{"compound": "In-doped Cu Σ5 (210)[001] symmetric tilt grain boundary (fcc)", "system": "energetically preferred site, 0.86 nm² of boundary area per solute atom", "method": "r²SCAN", "minimum In-Cu distance from the solute [Å]": 2.70, "QTAIM charge of the In solute [e]": 0.45, "volume of the Voronoi polyhedron around the In solute [Å³]": 14.6}